TaNbO₅ [Pmc2₁], neutral vacant oxygen site (Va_{O}) (next to 1 Nb and 1 Ta), 28-atom supercell, referenced to the pure elements by DFT-r2SCAN (remark: doubtful: it includes the strain energy of another functional's geometry) → formation energy 5.9 eV
CdZn₄SSe₄ [Cm], neutral vacant zinc site (Va_{Zn}) (site 2 of 4), 30-atom supercell, referenced to the pure elements by DFT-PBEsol → formation energy 3.2 eV